First-principles data

silicon(IV) oxide (SiO₂) (#1), B substituting for Si (B_Si) (site 1 of 4), 1 in 8 by r2SCAN → net spin moment of the cell 1 μB, largest spin moment on one atom 0.298 μB
CdZnSn2O6 (R3), Cu substituting for Cd, 1 in 4 by LDA → net spin moment of the cell 1 μB, largest spin moment on one atom 0.604 μB
ordered Ga₀.₂₅In₀.₇₅N (#215), neutral Ga vacancy defect (Vac_Ga), 32-atom cell by PBEsol → net spin moment of the cell 3.001 μB, largest spin moment on one atom 0.665 μB
Pt₃PO₄F₃ (#146), N substituting for O (N_O) (4-fold site), 12.5% N by PBE → net spin moment of the cell 1 μB, largest spin moment on one atom 0.100 μB
ilmenite-type MnNiO₃ (#148), neutral Ni vacancy defect (Vac_Ni), 40-atom cell by PBEsol → net spin moment of the cell 8.019 μB, largest spin moment on one atom 2.428 μB
ScIn₃O₆ (#146), neutral In vacancy defect (Vac_In) (site 1 of 3), 30-atom cell by LDA → net spin moment of the cell 3 μB, largest spin moment on one atom 0.524 μB
Mg₂CdZn₃O₆ (#156), Ag substituting for Zn (Ag_Zn) (site 1 of 3), 1 in 9 by PBE0 (remark: doubtful) → net spin moment of the cell 0.000 μB, largest spin moment on one atom 0.063 μB
LiGe2N3 (Cmc21), Al substituting for Ge, 1 in 12 by r2SCAN → net spin moment of the cell 1 μB, largest spin moment on one atom 0.539 μB
InGa3S4 (P3m1), As substituting for S (site 2 of 4), 1 in 16 by vdW-DF-cx (remark: doubtful) → net spin moment of the cell 0.357 μB, largest spin moment on one atom 0.104 μB
α-AlF3 (R-3c), neutral Al vacancy, 32-atom cell by PBEsol+D3(BJ) → net spin moment of the cell 3 μB, largest spin moment on one atom 0.421 μB
YScAlN₃ (#156), neutral N vacancy defect (Vac_N) (next to 3 Sc and 3 Y), 24-atom cell by LDA (remark: doubtful) → net spin moment of the cell 0.000 μB, largest spin moment on one atom 0.000 μB
ScGaO3 (R3c), Hg substituting for Ga, 1 in 8 by rSCAN → net spin moment of the cell 1 μB, largest spin moment on one atom 0.112 μB